We ran DFT-r2SCAN on Co₄Ni (Immm) and found that its average DOS within approximately ±0.2 eV of the Fermi level is 0.864 states/eV per atom, its degree of spin polarisation around EF is -68.11 % and its maximum spin magnetic moment on a single atom is 1.967 μB.